Calculated properties

Formula; Space group; System; Functional; Result
Y6PdAs2Se3; C2/m, No. 12; -; r²SCAN; V/N 24.4 Å3/atom
Zr2Pd9Au; P4/mmm, No. 123; -; r²SCAN; "average Bader volume of Zr 12.3 Å^3; average Bader volume of Pd 16.4 Å^3; average Bader volume of Au 18.1 Å^3"
Au2B2SeS3; C2; -; r2SCAN shifted to the HSE06 gap; "zero-frequency electronic refractive index 2.97; electronic contribution to the dielectric constant 8.83; real part of the complex refractive index at 589 nm 3.25; long-wavelength birefringence 0.281; optical birefringence at 589 nm 0.386; photon energy hν at the 1 per micron onset of direct absorption 2.77 eV"
TiCoPdZn; P4mm, No. 99; -; r²SCAN; "interband imaginary permittivity ε″ at 3 eV 19; interband imaginary permittivity ε″ at 5 eV 11"
Nb6FeAl2; P-62m; -; r²SCAN; "Nb 4d partial density of states at the Fermi level per eV per Nb atom 0.65; Fe 3d partial density of states at the Fermi level per eV per Fe atom 0.67; Al 3p partial density of states at the Fermi level per eV per Al atom 0.17"
Cd2MnI6; P-31m; -; r2SCAN+U+rVV10; net magnetization 0.00 Bohr magnetons per atom
CoIr2; Immm; -; r²SCAN; "CIELAB lightness 87; a* (CIELAB colour) 0.00; yellowness (b*) -1; C*ab 1"
PbLu2Te4; P2/m, No. 10; -; r2SCAN with spin–orbit coupling; "valence-band ΔSO 0.69 eV; hole-band spin splitting 0.00 meV; valence-band linear Rashba/Dresselhaus spin-splitting coefficient 0.00 eV Å; conduction-band spin splitting Δc 0.00 meV; conduction-band spin-splitting coefficient α 0.00 eV Å"
V2Cr3; I4/mmm, No. 139; -; r²SCAN; "elastic constant C11 268 GPa; elastic constant C12 43.8 GPa; elastic constant C13 43.2 GPa; elastic constant C33 267 GPa; elastic constant C44 59.6 GPa; elastic constant C66 65.2 GPa"
MgHfZnGa; Pmmm, No. 47; -; r²SCAN; "occupation n_4p per Ga atom 2.9; normalized first moment of the occupied Ga 4p projected density of states about EF -2.91 eV"
La2Ru2Al3; C2/m, No. 12; 99Ru Mössbauer spectrum; r²SCAN; "δIS (Ru, rel. to Ru metal) -0.12 mm/s; eQV_zz(Ru) 0.97 mm/s; principal component of the electric field gradient at the ruthenium site 12.5 ×10²¹ V/m²; EFG asymmetry parameter η at the Ru site 0.98"
Zr3RhPtAuZn3; P-6; -; r²SCAN; density of states at the Fermi energy including spin-orbit interaction 0.51 per eV per atom
Ag5BS4; Pmmn, No. 59; -; r²SCAN; "optical dielectric constant (real part, 633 nm) 9.4; dielectric loss factor ε″ at 633 nm wavelength 3.9"
C20H30Se; C2, No. 5; -; r2SCAN+rVV10; "energy above hull (E_hull) 139 meV per atom; atomization energy per atom 4.50 eV per atom; ρ_calc 1.35 g cm⁻³"
CaZr4Rh5; P4/mmm, No. 123; -; r²SCAN; electronic DOS at the Fermi energy 0.66 per eV per atom
SnS; P4/nmm, No. 129; -; r2SCAN+rVV10; "principal component of the electric field gradient at the tin site -19.6 ×10²¹ V/m²; EFG asymmetry parameter η at the Sn site 0.00; principal component of the electric field gradient at the sulfur site 0.65 ×10²¹ V/m²; EFG asymmetry parameter η at the S site 0.00; abs(CQ) for S 1.09 MHz; highest S NQR frequency 0.545 MHz"